Computed values

GGA-PBEsol run on hexagonal BaHfS3 in P63/mmc (remark: doubtful: it includes the strain energy of another functional's geometry) finished: enthalpy of formation = -1.84 eV per atom
PET-OMAD-S+D3(BJ) (machine-learned potential) run on Bi6TeSe5 in P3m1 finished: enthalpy of formation = -0.29 eV per atom
SCAN run on rhombohedral RuIr3O8 in R-3 (remark: doubtful: it includes the strain energy of another functional's geometry) finished: enthalpy of formation = -0.93 eV per atom
GGA-PBE run on Ca2RuNbO6 in P4/mmm finished: enthalpy of formation = -2.33 eV per atom
MACE-MPA-0 (machine-learned potential) run on rhombohedral GaAlN2 in R3m finished: enthalpy of formation = -0.99 eV per atom
rev-vdW-DF2 run on orthorhombic Nb2CuAl in Pmmm finished: enthalpy of formation = -0.12 eV per atom
GGA-PBE run on monoclinic Hf3VB4 in Pm finished: enthalpy of formation = -0.69 eV per atom
GGA-PBE run on B2PN in P-4m2 finished: enthalpy of formation = -0.27 eV per atom